Simulation summary

Calculations on a neutral N atom on Si's site in bare Si(001)-(2×1) surface, biaxial strain −3.0% (2.22 nm² cell) with r2SCAN+rVV10 (remark: includes a rearrangement of the surface) yield a mean length of the N atom's bonds to the host (in the top atomic layer) of 1.80 Å, a mean length of the N atom's bonds to the host (in the third atomic layer (between the dimer rows)) of 1.81 Å, a mean length of the N atom's bonds to the host (in the third atomic layer (under a dimer row)) of 1.93 Å, a mean length of the N atom's bonds to the host (in the fourth atomic layer (between the dimer rows)) of 1.82 Å, a mean length of the N atom's bonds to the host (in the fourth atomic layer (under a dimer row)) of 1.80 Å and a mean length of the N atom's bonds to the host (in the sixth atomic layer) of 1.98 Å.
With DFT-PBEsol, we obtain for the band of the Si-N stretch of NH2 bonded to Si (3 modes per cell) at the reacting site before the step N-H* + Hf(OMe)4 → N-Hf(OMe)3* + MeOH on β-Si$_3$N$_4$(0001) (NH$_2$: 6.0 nm⁻², NH: 6.0 nm⁻²) (1.5 nm² cell) (remark: not checked against measurements; rough, from few k-points) an infrared intensity (per cell, summed over both in-plane directions) of 240 km/mol.
With r2SCAN+rVV10, we obtain for the band of the antisymmetric deformation of CH3 bonded to Si (mixed with the antisymmetric deformation of CH3 bonded to N; 4 modes per cell) at the reacting site before the step O-H* + O-SiMe2(NMe2)* → (O)2SiMe2* + HNMe2 (earlier: SiMe2(NMe2)2 binds at O-H and loses NMe2 as HNMe2) on hydroxylated α-Al$_2$O$_3$(0001) with a bridging OH density of 15.3 nm⁻² (1.4 nm² cell) a share of the named motion in the band of 74 %.
Calculations on an O atom (neighbours Ga at 1.86 Å (which has 4 O), Zn at 1.92 Å (4 O), In at 2.15 Å (5 O); 2.91 Å from the defect) at an O vacancy (charge 0; the missing O was bonded to 3 In; nearest metals In at 1.7 Å, In at 2.0 Å, In at 2.3 Å, Ga at 3.0 Å and Ga at 3.5 Å) in amorphous indium gallium zinc oxide with an atomic ratio of In:Ga:Zn = 3:2:1 with r2SCAN with half a core hole (remark: such values missed their lab check; a learned potential made the glass) yield a shift of the onset of the O K-edge absorption (relative to the same atom without the defect) of -0.68 eV and a shift of the centroid of the O K-edge absorption (relative to the same atom without the defect) of 0.02 eV.
Calculations on a vacancy of As next to interstitial H in zinc-blende AlAs (F-43m) (charge -1, Cs symmetry, local vibrational mode: the highest of 5, mainly a stretch of Al-H) with PBEsol at r2SCAN's lattice (remark: rough, as the stretch pulls hard on its neighbours) yield a harmonic wavenumber (64-site cell, one k-point) of 1661 cm-1.
With PBEsol on HSE06 geometries, we obtain for the titanium-zinc pair (TiGa–ZnGa) in monoclinic Ga$_2$O$_3$ (charge +1, spin 1/2, on the Ga site with 4 O at a mean 1.84 Å and the Ga site with 6 O at a mean 2.00 Å, about C1 symmetry, nucleus: Ga with 4 O at 1.82 to 1.87 Å, 3.24 Å from the atom with the most spin) a net spin on the atom (in its Voronoi cell) of -0.002 electrons.
With RPBE//r2SCAN+rVV10, we obtain for the reaction O-Mn(C5H5)* + N2H4 → O-Mn(NHNH2)* + CpH (co-reactant's ligand exchange; following O-H* + MnCp2 → O-Mn(C5H5)* + CpH; the grafted Mn is bonded to one O and one OH of the surface) on α-cristobalite SiO2(101) with 4.9 single silanols per nm² (1.63 nm² cell) (remark: r2SCAN+rVV10 missed its lab check on barriers; the reference surface isn't in its lowest form) an activation barrier (from the adsorbed state) of 0.83 eV and a transition-state energy (relative to the separated reactants) of 0.55 eV.
Calculations on a Si vacancy near the interface of HfSiO4 on Si(001) (8.6 Å into the Si from interface 1, the upper (001) face of Si against HfSiO4, at a site bonded to 4 Si) with HISS (remark: one site in one model; shallow levels aren't counted; the defect moves or rebonds away from this site) yield a stable charge with the Fermi level at the VBM of Si of 1 e and a stable charge with the Fermi level at the CBM of Si of -1 e.
Calculations on an ordered monolayer of the carboxylic acid C8H8O2 (R-COOH → RCOO* + ½ H2, R = benzyl) on clean rhodium (111) surface (4.02 molecules per nm², 2 per cell) with rev-vdW-DF2 (remark: not checked against measurements) yield a reaction energy per molecule (from the uncoated surface and the gas, negative if favourable) of -1.35 eV, a reaction energy per area (from the uncoated surface and the gas, negative if favourable) of -5.4 eV/nm² and a work function of the uncoated surface of 5.45 eV.
With CCSD(T)//ωB97X-D3(BJ), we obtain for the gas-phase CpH elimination CpRh(CO)2 + HBr → RhBr(CO)$_2$ + HCp (remark: the same calculation in ωB97M-V missed its lab check on transition metals' reaction enthalpies) a reaction enthalpy at 298 K of 93.8 kJ/mol.
With harmonic transition-state theory on optB88-vdW//rev-vdW-DF2, we obtain for the reaction Ru(cymene)(tmm)* → Ru(cyclo[C(C(CH3)2)CHCHC(CH3)CHCH])(tmm)* + H* on Ru(0001) precovered with 1.9 tmm per nm² (1.59 nm² cell, cymene: p-cymene, tmm: trimethylenemethane) (remark: the same calculation in rev-vdW-DF2 missed its lab check on clean surfaces' barriers; the barrier may be too high, as the path starts above the reactants' lowest state; any barrier to entering the layer is left out; may be too fast, as any rise to the separated fragments isn't counted) a log10 of the reaction probability per collision from the gas (300 °C, if the layer doesn't block it) of -5.9.
With DFT-r2SCAN, we obtain for MgZnO$_2$, Pmc2₁ phase, with 12.5% of Mg replaced by W (2.6 × 10^21 cm^-3) (ordered alloy, periodic array of neutral dopants, at the undoped r2SCAN lattice, no spin-orbit coupling) (remark: not checked against measurements; the host is distorted throughout the cell) a magnetic moment per dopant of 2 μB, a magnetic moment on W of 1.32 μB and a magnetic moment on W's neighbors of 0.24 μB.